Relaxed structures from a DFT study of Rh(hfac)(CO)2 adsorbed on Rh(111) precovered with 2.5 I per nm²

They can include metastable forms and reference structures, such as a clean host or a free molecule. Learned potentials proposed many of the starting structures, and made any amorphous part.

A slab (C7F6HI4O4Rh101), relaxed in rev-vdW-DF2 with the first 50 atoms held:
123
Lattice="13.4753 0 0 -6.7377 11.67 0 0 0 25" pbc="T T F"
Rh 0 1.556 6
Rh 2.695 1.556 6
Rh 5.39 1.556 6
Rh 8.085 1.556 6
Rh 10.78 1.556 6
Rh -1.347 3.89 6
Rh 1.348 3.89 6
Rh 4.043 3.89 6
Rh 6.738 3.89 6
Rh 9.433 3.89 6
Rh -2.695 6.224 6
Rh 0 6.224 6
Rh 2.695 6.224 6
Rh 5.39 6.224 6
Rh 8.085 6.224 6
Rh -4.043 8.558 6
Rh -1.347 8.558 6
Rh 1.348 8.558 6
Rh 4.043 8.558 6
Rh 6.738 8.558 6
Rh -5.39 10.892 6
Rh -2.695 10.892 6
Rh 0 10.892 6
Rh 2.695 10.892 6
Rh 5.39 10.892 6
Rh 1.348 0.778 8.2
Rh 4.043 0.778 8.2
Rh 6.738 0.778 8.2
Rh 9.433 0.778 8.2
Rh 12.128 0.778 8.2
Rh 0 3.112 8.2
Rh 2.695 3.112 8.2
Rh 5.39 3.112 8.2
Rh 8.085 3.112 8.2
Rh 10.78 3.112 8.2
Rh -1.347 5.446 8.2
Rh 1.348 5.446 8.2
Rh 4.043 5.446 8.2
Rh 6.738 5.446 8.2
Rh 9.433 5.446 8.2
Rh -2.695 7.78 8.2
Rh 0 7.78 8.2
Rh 2.695 7.78 8.2
Rh 5.39 7.78 8.2
Rh 8.085 7.78 8.2
Rh -4.043 10.114 8.2
Rh -1.347 10.114 8.2
Rh 1.348 10.114 8.2
Rh 4.043 10.114 8.2
Rh 6.738 10.114 8.2
Rh 5.383 0.004 10.322
Rh 0.002 9.328 10.325
Rh -0.002 0.003 10.356
Rh 1.347 2.335 10.374
Rh 4.051 2.328 10.392
Rh 6.748 2.325 10.374
Rh 9.43 2.32 10.352
Rh 12.122 2.332 10.373
Rh -2.693 4.664 10.364
Rh -0.002 4.677 10.359
Rh 2.689 4.668 10.375
Rh 5.385 4.663 10.359
Rh 8.083 4.671 10.365
Rh -4.037 7.003 10.357
Rh -1.345 7.024 10.405
Rh 1.347 7.023 10.429
Rh 4.034 7.005 10.367
Rh 6.729 7.001 10.376
Rh -5.387 9.342 10.372
Rh -2.705 9.332 10.384
Rh 5.392 9.34 10.388
Rh 2.689 9.351 10.395
Rh -4.024 11.652 10.403
Rh 1.356 11.668 10.358
Rh 4.029 11.657 10.387
Rh -0.019 10.891 12.357
Rh -0.016 1.575 12.544
Rh 2.695 1.576 12.519
Rh 10.751 1.568 12.504
Rh 6.75 3.872 12.513
Rh 9.412 3.864 12.516
Rh -2.721 6.193 12.52
Rh 5.4 6.223 12.545
Rh -4.043 8.557 12.541
Rh 4.036 8.573 12.524
Rh 5.389 1.548 12.563
Rh 8.047 1.545 12.65
Rh 4.041 3.841 12.557
Rh -1.401 3.869 12.568
Rh 1.341 3.873 12.563
Rh -0.006 6.226 12.574
Rh 8.085 6.16 12.55
Rh 2.674 6.256 12.56
Rh 1.327 8.583 12.614
Rh 6.693 8.556 12.551
Rh -5.392 10.897 12.556
Rh 5.355 10.882 12.577
Rh -1.367 8.508 12.69
Rh -2.729 10.926 12.723
Rh 2.676 10.896 12.785
Rh -0.91 10.307 14.613
I 0.008 0.075 14.706
C 8.842 0.139 14.721
C 7.684 1.058 14.725
I -0.063 4.627 14.733
I 4.08 5.387 14.708
I 8.058 7.709 14.709
C -1.511 8.392 14.658
O 1.08 9.525 14.73
C -2.805 10.984 14.695
C 2.132 10.365 14.82
O 6.409 0.647 14.86
H 9.749 0.614 15.106
F 3.694 8.609 15.391
F 9.133 2.848 15.502
F 6.978 3.233 15.478
O -1.795 7.659 15.538
O -3.491 11.247 15.618
C 7.912 2.268 15.654
C 3.142 9.777 15.817
F 4.162 10.614 16.116
F 7.83 1.872 16.952
F 2.504 9.505 16.98

A slab (C7F6HI4O4Rh101), relaxed in rev-vdW-DF2 with the first 50 atoms held:
123
Lattice="13.4753 0 0 -6.7377 11.67 0 0 0 25" pbc="T T F"
Rh 0 1.556 6
Rh 2.695 1.556 6
Rh 5.39 1.556 6
Rh 8.085 1.556 6
Rh 10.78 1.556 6
Rh -1.347 3.89 6
Rh 1.348 3.89 6
Rh 4.043 3.89 6
Rh 6.738 3.89 6
Rh 9.433 3.89 6
Rh -2.695 6.224 6
Rh 0 6.224 6
Rh 2.695 6.224 6
Rh 5.39 6.224 6
Rh 8.085 6.224 6
Rh -4.043 8.558 6
Rh -1.347 8.558 6
Rh 1.348 8.558 6
Rh 4.043 8.558 6
Rh 6.738 8.558 6
Rh -5.39 10.892 6
Rh -2.695 10.892 6
Rh 0 10.892 6
Rh 2.695 10.892 6
Rh 5.39 10.892 6
Rh 1.348 0.778 8.2
Rh 4.043 0.778 8.2
Rh 6.738 0.778 8.2
Rh 9.433 0.778 8.2
Rh 12.128 0.778 8.2
Rh 0 3.112 8.2
Rh 2.695 3.112 8.2
Rh 5.39 3.112 8.2
Rh 8.085 3.112 8.2
Rh 10.78 3.112 8.2
Rh -1.347 5.446 8.2
Rh 1.348 5.446 8.2
Rh 4.043 5.446 8.2
Rh 6.738 5.446 8.2
Rh 9.433 5.446 8.2
Rh -2.695 7.78 8.2
Rh 0 7.78 8.2
Rh 2.695 7.78 8.2
Rh 5.39 7.78 8.2
Rh 8.085 7.78 8.2
Rh -4.043 10.114 8.2
Rh -1.347 10.114 8.2
Rh 1.348 10.114 8.2
Rh 4.043 10.114 8.2
Rh 6.738 10.114 8.2
Rh -0.003 0.004 10.38
Rh 5.395 0 10.363
Rh 10.781 0 10.351
Rh -1.345 2.337 10.357
Rh 1.352 2.328 10.353
Rh 4.048 2.322 10.363
Rh 6.732 2.331 10.379
Rh 9.429 2.337 10.358
Rh -2.694 4.67 10.393
Rh 0.003 4.675 10.369
Rh 2.69 4.662 10.368
Rh 5.395 4.666 10.36
Rh 8.086 4.67 10.355
Rh -4.044 7.004 10.378
Rh -1.349 7.008 10.355
Rh 1.349 7.005 10.354
Rh 4.046 7.008 10.365
Rh 6.746 7.012 10.372
Rh -5.392 9.342 10.365
Rh -2.694 9.344 10.378
Rh 0.003 9.347 10.376
Rh 2.697 9.344 10.375
Rh 5.376 9.335 10.382
Rh -4.064 11.649 10.411
Rh 1.363 11.663 10.388
Rh 0 1.548 12.526
Rh 8.113 1.542 12.507
Rh 2.706 1.582 12.516
Rh 10.755 1.57 12.51
Rh -1.377 3.897 12.541
Rh 4.045 3.896 12.516
Rh 2.702 6.213 12.507
Rh 5.38 6.23 12.505
Rh 6.73 8.526 12.517
Rh -4.061 8.571 12.521
Rh 1.356 8.564 12.501
Rh 5.377 10.907 12.498
Rh 5.389 1.591 12.572
Rh 1.397 3.915 12.563
Rh 6.706 3.885 12.573
Rh 9.443 3.876 12.569
Rh -2.701 6.232 12.56
Rh 0.034 6.238 12.557
Rh 8.075 6.248 12.571
Rh -1.348 8.576 12.556
Rh -2.697 10.886 12.571
Rh 0.052 10.881 12.569
Rh 4.01 8.497 12.695
Rh 2.771 10.906 12.722
Rh -5.384 10.91 12.784
O 5.079 10.908 14.543
C 3.727 10.552 14.623
C -5.337 11.309 14.647
I 5.418 0.021 14.72
I -0.023 3.115 14.7
I 8.072 4.651 14.728
I -1.299 7.052 14.733
C 3.45 9.09 14.721
H 2.386 8.861 14.871
Rh 6.784 9.704 14.894
C 4.314 8.172 15.396
C 8.227 8.712 15.417
F 2.483 6.574 15.466
O 1.817 0.271 15.553
F 9.977 1.04 15.577
F 4.509 5.812 15.784
O 5.515 8.325 15.783
C 3.115 11.374 15.762
O -4.403 8.107 15.922
F 1.799 11.1 15.94
C 3.704 6.876 15.976
F 3.739 11.082 16.94
F 3.545 7.037 17.312

A slab (C7F6HI4O4Rh101), relaxed in rev-vdW-DF2 with the first 50 atoms held:
123
Lattice="13.4753 0 0 -6.7377 11.67 0 0 0 25" pbc="T T F"
Rh 0 1.556 6
Rh 2.695 1.556 6
Rh 5.39 1.556 6
Rh 8.085 1.556 6
Rh 10.78 1.556 6
Rh -1.347 3.89 6
Rh 1.348 3.89 6
Rh 4.043 3.89 6
Rh 6.738 3.89 6
Rh 9.433 3.89 6
Rh -2.695 6.224 6
Rh 0 6.224 6
Rh 2.695 6.224 6
Rh 5.39 6.224 6
Rh 8.085 6.224 6
Rh -4.043 8.558 6
Rh -1.347 8.558 6
Rh 1.348 8.558 6
Rh 4.043 8.558 6
Rh 6.738 8.558 6
Rh -5.39 10.892 6
Rh -2.695 10.892 6
Rh 0 10.892 6
Rh 2.695 10.892 6
Rh 5.39 10.892 6
Rh 1.348 0.778 8.2
Rh 4.043 0.778 8.2
Rh 6.738 0.778 8.2
Rh 9.433 0.778 8.2
Rh 12.128 0.778 8.2
Rh 0 3.112 8.2
Rh 2.695 3.112 8.2
Rh 5.39 3.112 8.2
Rh 8.085 3.112 8.2
Rh 10.78 3.112 8.2
Rh -1.347 5.446 8.2
Rh 1.348 5.446 8.2
Rh 4.043 5.446 8.2
Rh 6.738 5.446 8.2
Rh 9.433 5.446 8.2
Rh -2.695 7.78 8.2
Rh 0 7.78 8.2
Rh 2.695 7.78 8.2
Rh 5.39 7.78 8.2
Rh 8.085 7.78 8.2
Rh -4.043 10.114 8.2
Rh -1.347 10.114 8.2
Rh 1.348 10.114 8.2
Rh 4.043 10.114 8.2
Rh 6.738 10.114 8.2
Rh -6.73 11.668 10.347
Rh -1.346 11.668 10.348
Rh 2.707 0 10.378
Rh 8.089 0.002 10.357
Rh 10.783 0.002 10.356
Rh -1.35 2.341 10.387
Rh 1.361 2.331 10.37
Rh 4.039 2.322 10.387
Rh 6.745 2.327 10.382
Rh 9.434 2.34 10.356
Rh 0.001 4.665 10.365
Rh 2.709 4.67 10.386
Rh 5.399 4.657 10.371
Rh 8.06 4.663 10.421
Rh 10.775 4.671 10.362
Rh -4.039 7.003 10.384
Rh -1.351 7.004 10.361
Rh 1.343 6.993 10.375
Rh 4.047 6.996 10.362
Rh 6.74 6.998 10.364
Rh -5.384 9.333 10.362
Rh 0.004 9.33 10.36
Rh 2.699 9.337 10.374
Rh 5.392 9.323 10.387
Rh -2.701 9.35 10.392
Rh 5.404 1.536 12.495
Rh 0.003 1.551 12.511
Rh 8.081 1.551 12.534
Rh 1.372 3.88 12.518
Rh 4.019 3.899 12.535
Rh 9.444 3.894 12.523
Rh 5.39 6.211 12.528
Rh -2.711 6.253 12.545
Rh -1.35 8.596 12.518
Rh 1.305 8.581 12.542
Rh -5.406 10.904 12.511
Rh 0 10.871 12.505
Rh 2.706 10.869 12.538
Rh 5.418 10.891 12.518
Rh 10.832 1.569 12.559
Rh -1.335 3.851 12.559
Rh 0.015 6.235 12.555
Rh 2.696 6.182 12.563
Rh 8.091 6.206 12.563
Rh -4 8.614 12.563
Rh 4.078 8.574 12.557
Rh 6.705 8.586 12.562
Rh 2.634 1.543 12.713
Rh -2.647 10.948 12.698
Rh 6.766 3.883 12.785
O 5.285 1.237 14.534
C 4.304 0.241 14.608
C 7.174 3.704 14.637
C 2.902 0.735 14.731
I 9.485 0.723 14.707
I -1.394 5.46 14.707
I 2.619 7.828 14.695
I 8.073 7.825 14.711
Rh 5.109 3.312 14.911
H -4.566 11.598 14.88
F 0.248 1.181 15.523
C 2.562 1.919 15.456
O 7.95 3.758 15.526
C 5.059 5.037 15.497
F -0.769 10.442 15.538
C -2.011 10.949 15.725
O 3.301 2.88 15.832
F -2.868 9.908 15.862
O 5.08 6.064 16.029
C 1.166 1.984 16.113
F 0.677 3.239 16.125
F -1.991 11.602 16.923
F 1.284 1.574 17.401
